Computed values

Q: What does r2SCAN give for strontium sulphite (SrSO3) [P2_1/m]?
A: The K/G is 1.78, the longitudinal sound velocity is 5.34 km s⁻¹, the S-wave velocity V_S is 3.03 km s⁻¹, the Debye sound velocity v_D is 3.37 km s⁻¹, the Debye temperature (Θ_D) is 415 K and the minimum lattice contribution to the thermal conductivity is 1.1 W m⁻¹ K⁻¹.

Task: estimate the r2SCAN result for La2CuGa7 [P4mm].
Answer: mean atomic volume 19.7 A^3/atom